wurtzite GaN (P63mc), Fe on Ga's site next to Li on Ga's site, charge -1, spin 3, about Cs symmetry, nucleus: Fe with 4 N at 1.88 to 2.00 Å, part of the defect and with the most spin
functional: HSE
remark: transition-metal guests' couplings missed their lab check; a state with opposed spins is lower; not HSE06's ground state; the orbital term is left out, and may be large
isotropic ⁵⁷Fe hyperfine coupling constant A_iso: -12.1 MHz
anisotropic ⁵⁷Fe hyperfine coupling constant b (A∥ = a + 2b): -0.15 MHz

monoclinic Ga₂O₃, magnesium-iron pair (Mg(Ga)–Fe(Ga)), charge -1, spin 5/2, on the Ga site with 6 O at a mean 2.00 Å and the Ga site with 6 O at a mean 2.00 Å, about C1 symmetry, nucleus: Fe with 6 O at 1.89 to 2.17 Å, part of the defect and with the most spin
functional: DD-PBE0 on HSE06 geometries
remark: transition-metal guests' couplings missed their lab check; the orbital term is left out, and may be large
isotropic ⁵⁷Fe hyperfine coupling constant A_iso: -21.2 MHz
anisotropic ⁵⁷Fe hyperfine coupling constant b (A∥ = a + 2b): 0.09 MHz